{"formula": "near-interface oxygen vacancy in a-Al2O3/a-InGaZn4O7", "case": "5.1 Å from interface 2 in a-Al2O3, coordinated by 3 Al, E_F at the a-InGaZn4O7 VBM, chemical potential referenced to O2 molecules", "xc": "HISS", "remark": "one site in one model; not checked against measurements", "ΔH_f (q = +1) [eV]": 2.27, "ΔH_f (q = 0) [eV]": 6.40}
{"formula": "hexagonal In3 Sr1", "sg": "P6_3/mmc, #194", "case": "r2SCAN lattice parameters and atomic positions", "xc": "PBEsol + Boltzmann transport with a constant mean free path", "remark": "not checked against measurements", "transverse orbital magnetoresistance Δρ/ρ at Bλ = 100 T nm (averaged over three axes) [%]": 3.5, "transverse orbital magnetoresistance Δρ/ρ at Bλ = 1000 T nm (averaged over three axes) [%]": 80, "longitudinal orbital MR ratio [ρ(B) − ρ(0)]/ρ(0) at Bℓ = 100 T nm, three-axis mean [%]": 1.4, "longitudinal orbital MR ratio [ρ(B) − ρ(0)]/ρ(0) at Bℓ = 1000 T nm, three-axis mean [%]": 23}
{"formula": "Si–H bond cleavage in the silicon cluster model SiH(SiH3)2-H by HF2⁻ in aqueous solution", "case": "3 added explicit waters, c(etchant) = 1 mol/L, along the associative path", "xc": "ωB97M-V/SMD//B3LYP-D4", "remark": "this method missed its lab check", "gas-phase ΔE_el part of the activation Gibbs energy at 25 °C [kJ/mol]": -31.0, "ΔΔG‡_solv (continuum model, 25 °C) [kJ/mol]": 57.1, "ΔZPE‡ at 25 °C [kJ/mol]": 1.1, "thermal enthalpy part of the Gibbs energy barrier at 25 °C [kJ/mol]": 1.7, "ΔG‡ − ΔH‡ at 25 °C (entropic term, −TΔS‡) [kJ/mol]": 47.8}
{"formula": "gaseous InMe2(dmae)", "case": "name: (2-dimethylaminoethoxo)dimethylindium", "xc": "binary-encounter-Bethe (BEB) theory on Hartree-Fock orbitals with an ωB97M-V threshold", "remark": "not checked against measurements", "peak electron-impact total ionization cross section (TICS) [Å²]": 23.5, "E(σ_max) for electron-impact ionization [eV]": 80}
{"formula": "BAs", "sg": "F-43m", "case": "inclusion of four hexagonally stacked layers on (111), both faces together", "xc": "r2SCAN", "excess volume per unit fault area, ΔV/A [Å]": 0.094, "electron potential energy discontinuity at the fault, positive if higher on the cation-face side [eV]": -0.124}
{"formula": "a 3-atom Ni cluster on monolayer MoSe2", "case": "lowest form found, unreacted with the surface", "xc": "PBEsol", "remark": "the same calculation in r2SCAN+rVV10 missed its lab check; rests on an intact structure that is metastable against reacting with the surface", "island binding energy per atom with respect to well-separated adatoms (> 0 if bound) [eV]": 0.05, "E_(N−1) + E_1 − E_N (adsorbed clusters and isolated adatom) [eV]": 0.21, "formation energy per atom relative to the bulk metal [eV]": 1.82, "cohesive energy per atom of the adsorbed cluster, including its bonding to the surface, vs. free atoms (positive = bound) [eV]": 3.64}
{"formula": "beta-Si3N4", "sg": "P63/m", "case": "Ga on Si's site", "xc": "DD-RSH-CAM", "remark": "this method missed its lab check", "(0/1-) acceptor level above the valence band [eV]": 1.38, "(0/1-) acceptor level below the conduction band [eV]": 5.50}
{"formula": "fluorite-type PtGa2", "sg": "Fm-3m", "case": "r2SCAN structure", "xc": "r2SCAN + SOC", "G/A (ballistic) across (001) [×10¹⁵ S/m²]": 0.890, "G/A (ballistic) across (110) [×10¹⁵ S/m²]": 0.861, "G/A (ballistic) across (111) [×10¹⁵ S/m²]": 0.908}